Task: estimate the r2SCAN result for Cs2SiH6 (Fm-3m).
Answer: conduction-band effective mass 0.44 m0

Q: What does HSE06+D3 give for Y2O2BrI (P4mm, tetragonal) (remark: doubtful)?
A: The conduction-band effective mass is 2.42 m0.

Q: What does r2SCAN give for SrRbCl2Br (P4/mbm, tetragonal)?
A: The conduction-band effective mass is 0.41 m0.

Task: estimate the r2SCAN+D4 result for Mg2BeSeS2 (Cm, monoclinic) (remark: doubtful).
Answer: conduction-band effective mass 0.42 m0

Task: estimate the r2SCAN result for Zn6SiGe2O12 (P1, triclinic).
Answer: conduction-band effective mass 0.33 m0

Q: What does MS-PBEl give for PtK2Se2 (C2/m, monoclinic) (remark: doubtful)?
A: The conduction-band effective mass is 0.52 m0.

Q: What does OFR2 give for CdMg2S2Se (Cmc2_1, orthorhombic)?
A: The conduction-band effective mass is 0.23 m0.

Q: What does PBEsol give for an ultrathin sheet of antimony sulfide (Sb2S3)?
A: The conduction-band effective mass is 0.20 m0.

Q: What does r2SCAN give for AlGa3InP5 (Cm, monoclinic) (remark: doubtful)?
A: The conduction-band effective mass is 0.38 m0.

Task: estimate the TASK result for Ga3AlGe4Se4 (Pm, monoclinic).
Answer: conduction-band effective mass 0.21 m0

Q: What does r2SCAN give for LaCmCl6 (P-6, hexagonal) (remark: doubtful)?
A: The conduction-band effective mass is 7.56 m0.

Q: What does optB88-vdW give for AgBaI3 (C2/m, monoclinic)?
A: The conduction-band effective mass is 0.29 m0.

Task: estimate the PBEsol+D3(BJ) result for Al2Ga3InP6 (C2, monoclinic) (remark: doubtful).
Answer: conduction-band effective mass 0.19 m0

Q: What does rVV10 give for Sb2OSSe (C2/m, monoclinic)?
A: The conduction-band effective mass is 0.27 m0.

Q: What does PBEsol give for potassium germyl (KGeH3) (P2_1/m, monoclinic)?
A: The conduction-band effective mass is 0.80 m0.

Q: What does r2SCAN+rVV10 give for an ultrathin sheet of MnV2Br6 (C2/m, monoclinic) (1-layer slab) (remark: not the ground state)?
A: The conduction-band effective mass is 1.27 m0.